DFT results

| formula | symmetry | method | remark | net magnetic moment μ [μ_B/atom] |
|---|---|---|---|---|
| PdNiRb$_2$F$_6$ | Fm$\bar{3}$m | r2SCAN+U | - | 0.0 |
| Co$_3$Cu$_2$Se$_4$ | P$\bar{4}$m2 | DFT (r2SCAN) | - | 0.0 |
| PrMgPb6 | Fm-3m | DFT (r2SCAN) | 4f moments left out | 0.0 |
| orthorhombic Nb₂VPt | Ama2 | DFT (PBE) | - | 0.1 |
| NaH$_2$P$_3$O$_6$F$_6$ | Pbcn | r2SCAN+rVV10 | - | 0.0 |
| Ru$_4$WGdSi$_3$ | P4/nmm | DFT (r2SCAN) | - | 0.0 |
| CoBaO$_2$ | P3$_1$21 | r2SCAN+U | - | 0.0 |
| Cd$_2$BaGe$_2$ | I4/mmm | DFT (r2SCAN) | - | 0.0 |
| PbLiF$_3$ | Pm$\bar{3}$m | DFT (PBE) | - | 0.0 |
| ScHTe | P-6m2 | r2SCAN+rVV10 | - | 0.0 |
| IrVO4 | I41md | r2SCAN+rVV10 | - | 0.0 |
| Heusler Ni2NbGa | Fm-3m | DFT (r2SCAN) | - | 0.0 |